clean Si0.5Ge0.5(100)-p(2×2) with buckled dimers, surface Si atom (bonded to 3 Ge, and to Cl of the adsorbate; 0.5 Å below the adsorbate-free surface's top heavy atom) beside reacted SiCl4 (split into Cl3Si (on Ge) and Cl (on Si)), coverage 0.82 per nm² by r2SCAN+rVV10 (remark: one random arrangement of the alloy; other products may be lower) => Si-Ge bond length (min) 2.39 angstrom, largest bond length d(Si–Ge) 2.45 angstrom, interatomic distance of the Si-Cl bond (substrate to adsorbate) 2.08 angstrom